Calculated properties

Formula & Symmetry & Theory & Remark & Result \\
\hline
Hf$_{2}$V$_{2}$CN$_{2}$ & Imm2 & PET-OMat-S (machine-learned potential) & - & Hill-averaged shear modulus G$_{H}$ 119.5 GPa; Hill-averaged Young's modulus 302.3 GPa; isotropic Poisson ratio (VRH) 0.265; longitudinal acoustic velocity (polycrystalline average) 6.111 km/s; v$_{t}$ (polycrystal) 3.453 km/s; θ$_{D}$ from elastic constants 502.1 K \\
SrCaO2 & R-3m & PET-OMat-S+D3(BJ) (machine-learned potential) & - & Hill-averaged shear modulus G$_{H}$ 64.75 GPa; Hill-averaged Young's modulus 159.6 GPa; elastic modulus C$_{11}$ 180.4 GPa; elastic modulus C$_{12}$ 56.82 GPa; elastic modulus C$_{13}$ 59.08 GPa; elastic modulus C$_{33}$ 184.1 GPa \\
AgNi2Cu3 & P6/mmm & DFT-HSE06 & - & Hill-averaged shear modulus G$_{H}$ 56.08 GPa; Hill-averaged Young's modulus 146.2 GPa; elastic modulus C$_{11}$ 199.0 GPa; elastic modulus C$_{12}$ 95.22 GPa; elastic modulus C$_{13}$ 68.83 GPa; elastic modulus C$_{33}$ 249.9 GPa \\
Cd4ZnSTe4 & Cm & MACE-MPA-0 (machine-learned potential) & - & Hill-averaged shear modulus G$_{H}$ 14.43 GPa; Hill-averaged Young's modulus 38.50 GPa; isotropic Poisson ratio (VRH) 0.334; longitudinal acoustic velocity (polycrystalline average) 3.291 km/s; v$_{t}$ (polycrystal) 1.643 km/s; θ$_{D}$ from elastic constants 171.4 K \\
Fr2Au6Se3S & Cm & PET-MAD-S 1.6+D3(BJ) (machine-learned potential) & doubtful: it relaxed to a cell whose proportions differ from the given one's by over 8% & Hill-averaged shear modulus G$_{H}$ 8.50 GPa; Hill-averaged Young's modulus 21.81 GPa; Γ-point frequency of the computational cell's topmost phonon branch 320.2 1/cm; isotropic Poisson ratio (VRH) 0.283; longitudinal acoustic velocity (polycrystalline average) 1.785 km/s; v$_{t}$ (polycrystal) 0.982 km/s \\
BeHg4S5 & I-4 & DFT-PBEsol & - & Hill-averaged shear modulus G$_{H}$ 21.58 GPa; Hill-averaged Young's modulus 58.40 GPa; elastic modulus C$_{11}$ 88.34 GPa; elastic modulus C$_{12}$ 50.67 GPa; elastic modulus C$_{13}$ 58.04 GPa \\
CaIn$_{2}$PbI$_{6}$ & R3 & DFT-HSE06 & - & Hill-averaged shear modulus G$_{H}$ 4.70 GPa; Hill-averaged Young's modulus 12.77 GPa; elastic modulus C$_{11}$ 22.00 GPa; elastic modulus C$_{12}$ 14.20 GPa; elastic modulus C$_{13}$ 12.21 GPa; elastic modulus C$_{33}$ 17.52 GPa \\
VNi$_{5}$ & Cmmm & MACE-MPA-0 (machine-learned potential) & - & Hill-averaged shear modulus G$_{H}$ 103.8 GPa; Hill-averaged Young's modulus 268.0 GPa; isotropic Poisson ratio (VRH) 0.291; longitudinal acoustic velocity (polycrystalline average) 6.416 km/s; v$_{t}$ (polycrystal) 3.483 km/s; θ$_{D}$ from elastic constants 518.0 K \\
CsKMg2As2 & P4mm & PET-OMat-S+D3(BJ) (machine-learned potential) & - & Hill-averaged shear modulus G$_{H}$ 15.07 GPa; Hill-averaged Young's modulus 37.46 GPa; elastic modulus C$_{11}$ 63.24 GPa; elastic modulus C$_{12}$ 8.96 GPa; elastic modulus C$_{13}$ 14.05 GPa; elastic modulus C$_{33}$ 29.18 GPa \\
SrSn3Se4 & Pm-3m & DFT-PBEsol & - & Hill-averaged shear modulus G$_{H}$ 27.04 GPa; Hill-averaged Young's modulus 69.50 GPa; Γ-point frequency of the computational cell's topmost phonon branch 181.3 1/cm; isotropic Poisson ratio (VRH) 0.285; longitudinal acoustic velocity (polycrystalline average) 3.938 km/s; v$_{t}$ (polycrystal) 2.159 km/s \\
Ba$_{2}$AgP & R3m & DFT-PBEsol & - & Hill-averaged shear modulus G$_{H}$ 11.74 GPa; Hill-averaged Young's modulus 30.29 GPa; elastic modulus C$_{11}$ 39.80 GPa; elastic modulus C$_{12}$ 19.30 GPa; elastic modulus C$_{13}$ 15.71 GPa \\
Cd4SnTe5 & Immm & PET-OMAD-S (machine-learned potential) & - & Hill-averaged shear modulus G$_{H}$ 22.76 GPa; Hill-averaged Young's modulus 59.21 GPa; isotropic Poisson ratio (VRH) 0.301; longitudinal acoustic velocity (polycrystalline average) 3.318 km/s; v$_{t}$ (polycrystal) 1.771 km/s; θ$_{D}$ from elastic constants 194.9 K \\
Ta$_{3}$SnPb$_{2}$Se$_{6}$ & P$\bar{6}$2m & PET-MAD-S 1.6 (machine-learned potential) & - & Hill-averaged shear modulus G$_{H}$ 20.28 GPa; Hill-averaged Young's modulus 54.33 GPa; Γ-point frequency of the computational cell's topmost phonon branch 254.8 1/cm; alloy formation enthalpy from the P$\bar{6}$m2 parent compounds TaSnSe$_{2}$ and TaPbSe$_{2}$ -1.736 meV per atom; isotropic Poisson ratio (VRH) 0.340 \\
Rh$_{2}$B$_{3}$ & P6$_{3}$/mmc & PET-OMat-S (machine-learned potential) & - & Hill-averaged shear modulus G$_{H}$ 77.37 GPa; Hill-averaged Young's modulus 210.6 GPa; elastic modulus C$_{11}$ 286.8 GPa; elastic modulus C$_{12}$ 206.6 GPa; elastic modulus C$_{13}$ 200.9 GPa; elastic modulus C$_{33}$ 579.5 GPa \\
InAl3P2SbAs & Amm2 & DFT-PBEsol & - & Hill-averaged shear modulus G$_{H}$ 33.60 GPa; Hill-averaged Young's modulus 86.33 GPa; Γ-point frequency of the computational cell's topmost phonon branch 388.6 1/cm; alloy formation enthalpy from the Amm2 parent compounds InAl$_{3}$P$_{2}$As$_{2}$ and InAl$_{3}$P$_{2}$Sb$_{2}$ 26.78 meV per atom; isotropic Poisson ratio (VRH) 0.285; hardness (Vickers, empirical estimate) 5.073 GPa \\
RhZn$_{2}$Al$_{6}$ & P$\bar{6}$2m & HISS & - & Hill-averaged shear modulus G$_{H}$ 39.85 GPa; Hill-averaged Young's modulus 105.3 GPa; elastic modulus C$_{11}$ 225.2 GPa; elastic modulus C$_{12}$ 68.02 GPa; elastic modulus C$_{13}$ 53.68 GPa; elastic modulus C$_{33}$ 123.7 GPa \\
Ba$_{2}$NiPdO$_{6}$ & P3m1 & DFT-PBEsol & - & Hill-averaged shear modulus G$_{H}$ 21.08 GPa; Hill-averaged Young's modulus 57.58 GPa; Γ-point frequency of the computational cell's topmost phonon branch 619.2 1/cm; alloy formation enthalpy from the P63mc parent compounds BaNiO$_{3}$ and BaPdO$_{3}$ 7.578 meV per atom; isotropic Poisson ratio (VRH) 0.366 \\
CaAsN & P21/m & rev-vdW-DF2 & - & Hill-averaged shear modulus G$_{H}$ 34.06 GPa; Hill-averaged Young's modulus 86.44 GPa; isotropic Poisson ratio (VRH) 0.269; longitudinal acoustic velocity (polycrystalline average) 5.303 km/s; v$_{t}$ (polycrystal) 2.981 km/s; θ$_{D}$ from elastic constants 372.5 K \\
Pt$_{5}$PdSi$_{3}$ & Amm2 & PET-OMat-S (machine-learned potential) & - & Hill-averaged shear modulus G$_{H}$ 28.65 GPa; Hill-averaged Young's modulus 81.89 GPa; isotropic Poisson ratio (VRH) 0.429; longitudinal acoustic velocity (polycrystalline average) 3.982 km/s; v$_{t}$ (polycrystal) 1.403 km/s; θ$_{D}$ from elastic constants 193.4 K \\
CdHg2ZnTe2S2 & Amm2 & MACE-MPA-0 (machine-learned potential) & - & Hill-averaged shear modulus G$_{H}$ 14.17 GPa; Hill-averaged Young's modulus 38.05 GPa; Γ-point frequency of the computational cell's topmost phonon branch 226.4 1/cm; alloy formation enthalpy from the Amm2 parent compounds CdHg$_{2}$ZnTe$_{4}$ and CdHg$_{2}$ZnS$_{4}$ 38.42 meV per atom; isotropic Poisson ratio (VRH) 0.342; longitudinal acoustic velocity (polycrystalline average) 3.077 km/s \\
ZnRh$_{2}$ & Fd$\bar{3}$m & PET-OMat-S (machine-learned potential) & - & Hill-averaged shear modulus G$_{H}$ 43.02 GPa; Hill-averaged Young's modulus 118.9 GPa; elastic modulus C$_{11}$ 196.5 GPa; elastic modulus C$_{12}$ 152.5 GPa; elastic modulus C$_{44}$ 67.22 GPa; isotropic Poisson ratio (VRH) 0.382 \\
Li$_{3}$YAs$_{2}$ & P$\bar{3}$m1 & PET-OMat-S (machine-learned potential) & - & Hill-averaged shear modulus G$_{H}$ 44.61 GPa; Hill-averaged Young's modulus 105.9 GPa; elastic modulus C$_{11}$ 123.7 GPa; elastic modulus C$_{12}$ 25.29 GPa; elastic modulus C$_{13}$ 23.77 GPa; elastic modulus C$_{33}$ 114.2 GPa \\
CoNi3Cu2 & P3m1 & EAM (force field) & - & Hill-averaged shear modulus G$_{H}$ 72.41 GPa; Hill-averaged Young's modulus 187.3 GPa; elastic modulus C$_{11}$ 276.5 GPa; elastic modulus C$_{12}$ 104.1 GPa; elastic modulus C$_{13}$ 78.47 GPa; elastic modulus C$_{33}$ 282.6 GPa \\
LiTaN$_{2}$ & I$\bar{4}$2d & DFT-PBEsol & - & Hill-averaged shear modulus G$_{H}$ 43.53 GPa; Hill-averaged Young's modulus 110.3 GPa; elastic modulus C$_{11}$ 109.2 GPa; elastic modulus C$_{12}$ 42.57 GPa; elastic modulus C$_{13}$ 71.37 GPa \\
Ba$_{4}$TeSe$_{3}$ & R$\bar{3}$m & PET-MAD-S 1.6+D3(BJ) (machine-learned potential) & - & Hill-averaged shear modulus G$_{H}$ 23.01 GPa; Hill-averaged Young's modulus 57.54 GPa; elastic modulus C$_{11}$ 67.50 GPa; elastic modulus C$_{12}$ 20.64 GPa; elastic modulus C$_{13}$ 27.50 GPa; elastic modulus C$_{33}$ 59.72 GPa \\
ZnHg$_{2}$SSe$_{2}$ & Cmc2$_{1}$ & Stillinger-Weber (force field) & - & Hill-averaged shear modulus G$_{H}$ 24.26 GPa; Hill-averaged Young's modulus 64.66 GPa; isotropic Poisson ratio (VRH) 0.333; longitudinal acoustic velocity (polycrystalline average) 3.661 km/s; v$_{t}$ (polycrystal) 1.834 km/s; θ$_{D}$ from elastic constants 208.9 K \\
Mg$_{2}$Cd$_{3}$ZnO$_{6}$ & C2 & DFT-PBEsol & - & Hill-averaged shear modulus G$_{H}$ 21.45 GPa; Hill-averaged Young's modulus 59.64 GPa; Γ-point frequency of the computational cell's topmost phonon branch 625.3 1/cm; alloy formation enthalpy from the P$\bar{4}$m2 parent compounds Mg$_{5}$ZnO$_{6}$ and Cd$_{5}$ZnO$_{6}$ 2.025 meV per atom; isotropic Poisson ratio (VRH) 0.390; longitudinal acoustic velocity (polycrystalline average) 5.161 km/s \\
In$_{3}$Ga$_{3}$Sb$_{2}$P$_{4}$ & Cm & DFT-PBEsol & - & Hill-averaged shear modulus G$_{H}$ 32.72 GPa; Hill-averaged Young's modulus 83.42 GPa; Γ-point frequency of the computational cell's topmost phonon branch 340.9 1/cm; alloy formation enthalpy from the Cm parent compounds InGaP$_{2}$ and InGaSb$_{2}$ 40.77 meV per atom; isotropic Poisson ratio (VRH) 0.275; hardness (Vickers, empirical estimate) 4.940 GPa \\
AlIrF$_{6}$ & R$\bar{3}$ & DFT-r2SCAN & - & Hill-averaged shear modulus G$_{H}$ 43.69 GPa; Hill-averaged Young's modulus 103.7 GPa; Γ-point frequency of the computational cell's topmost phonon branch 674.7 1/cm; alloy formation enthalpy from the R$\bar{3}$c parent compounds IrF$_{3}$ and AlF$_{3}$ 39.90 meV per atom; longitudinal acoustic velocity (polycrystalline average) 4.301 km/s; v$_{t}$ (polycrystal) 2.670 km/s \\
Ir2Cu2Rh & C2/m & PET-OMat-S (machine-learned potential) & - & Hill-averaged shear modulus G$_{H}$ 108.0 GPa; Hill-averaged Young's modulus 279.1 GPa; isotropic Poisson ratio (VRH) 0.292; longitudinal acoustic velocity (polycrystalline average) 4.950 km/s; v$_{t}$ (polycrystal) 2.683 km/s; θ$_{D}$ from elastic constants 373.4 K \\
Zr5Pt3 & P-4m2 & PET-MAD-S 1.6 (machine-learned potential) & - & Hill-averaged shear modulus G$_{H}$ 34.07 GPa; Hill-averaged Young's modulus 94.00 GPa; elastic modulus C$_{11}$ 185.0 GPa; elastic modulus C$_{12}$ 91.98 GPa; elastic modulus C$_{13}$ 96.45 GPa; elastic modulus C$_{33}$ 241.6 GPa \\
AgInSiTe$_{4}$ & I$\bar{4}$ & PET-OMat-S (machine-learned potential) & - & Hill-averaged shear modulus G$_{H}$ 14.17 GPa; Hill-averaged Young's modulus 35.69 GPa; elastic modulus C$_{11}$ 34.77 GPa; elastic modulus C$_{12}$ 18.57 GPa; elastic modulus C$_{13}$ 18.80 GPa; elastic modulus C$_{33}$ 41.38 GPa \\